Computed values

With CCSD(T)//ωB97X-D3(BJ), we obtain for the gas-phase dissociative electron attachment e⁻ + Ta(OEt) → Ta⁻ + OEt (remark: not checked against measurements; spin-contaminated; an atom's spin-orbit lowering may be too small; a structure keeps a stray imaginary mode) a thermochemical threshold at 0 K of 4.47 eV.

With DFT (PBEsol), we obtain for the band of the antisymmetric C-H stretch of CH3 bonded to Si (18 modes per cell) on silicon (111) surface terminated with one CH3 group per outermost atom (cell area 1.2 nm²) (remark: not checked against measurements) an infrared intensity per cell for polarization perpendicular to the surface of 0.2 km/mol.

With harmonic transition-state theory on optB88-vdW//rev-vdW-DF2, we obtain for dissociation of adsorbed SiHF3 into SiHF2* and F* on Si-terminated CoSi2(111) (remark: the same calculation in rev-vdW-DF2 missed its lab check on barriers) a log10 of the forward rate coefficient in s⁻¹ at 200 °C of 1.5, a log10 of the forward rate coefficient in s⁻¹ at 300 °C of 3.2, a log10 of the forward rate coefficient in s⁻¹ at 400 °C of 4.5, a log10 of the site-normalized backward rate constant in s⁻¹ at unit coverages, 300 °C of 2.1 and a log10 of the probability of reaction per surface impingement from the gas at 300 °C of -9.8.

With r2SCAN molecular dynamics, we obtain for the recoil ejection of Al from the surface of clean Al(100) (kick 25° from the outward normal at a random open azimuth to the Al atom, which has 8 Al-Al bonds to the surface and is outermost, 1.27 nm² cell at 0 K, one trajectory after a recoil of 5.666 eV) an upward displacement of the Al atom at 77.48 fs of 3.56 Å, an upward displacement of the Al atom at 95.29 fs of 4.05 Å, an upward displacement of the Al atom at 117.26 fs of 4.53 Å and an upward displacement of the Al atom at 145.65 fs of 5.03 Å.

With rev-vdW-DF2 on r2SCAN+rVV10 geometries, we obtain for the reaction P-O + NH3 → P-NH2 + H-O of one molecule with one P-O bond in phosphosilicate glass (PSG) with P:Si = 1:8 (Si32P4O74 model) (attack on P in one PO4 unit, breaking a representative 1.55 Å bond to the O that bridges 1 P and 1 Si at 147°) (remark: the same calculation in r2SCAN+rVV10 missed its lab check on reaction energies; the glass is a bond-switching model) a ΔrE relative to the infinitely separated molecule and glass, negative if exoergic of 0.67 eV.

With r2SCAN+rVV10 with spin–orbit coupling, we obtain for Cr adsorbed on free-standing single-layer 2H-MoTe2 (remark: the same atoms are lower as another defect; such values missed their lab check) a (+/0) level relative to the valence band maximum of 0.49 eV, a (+/0) level's depth below the conduction band minimum of 0.55 eV, a CTL (+1/0) w.r.t. vacuum of -4.46 eV, a (0/-) level relative to the valence band maximum of 1.47 eV, a (0/-) level's depth below the conduction band minimum of -0.43 eV and a CTL (0/-1) w.r.t. vacuum of -3.48 eV.

Calculations on the initial uptake of WOCl4 with no inhibitor on clean TiN(100) versus amorphous Al2O3 with a surface OH density of 7.2 per nm² (precursor pressure of 10 Pa) with transition-state theory on r2SCAN+rVV10 (no better than guessing on published processes) (remark: this method missed its lab check on sticking probabilities; first steps on ideal surfaces, not a film's selectivity; one patch of a glass that a learned potential made; the slab has a lower form; this approach missed its lab check on selectivity; uptake on Al2O3 may be too high; uptake on TiN(100) may be too high) yield an orders of magnitude in uptake-rate ratio, TiN(100) over Al2O3, at 250 °C of 0.0, an orders of magnitude in uptake-rate ratio, TiN(100) over Al2O3, at 400 °C of 0.0 and an orders of magnitude in uptake-rate ratio, TiN(100) over Al2O3, at 550 °C of 0.0.

Calculations on an O atom (bonded to 3 Ga at 1.83 to 2.03 Å) in gallium zinc oxide (amorphous, 2 Ga per 1 Zn) (no defects, quench #2) with DFT (r2SCAN) (remark: such values missed their lab check; a learned potential made the glass) yield a ¹⁷O quadrupolar coupling constant C_Q of 6.05 MHz and an electric-field-gradient (EFG) asymmetry η of 0.47.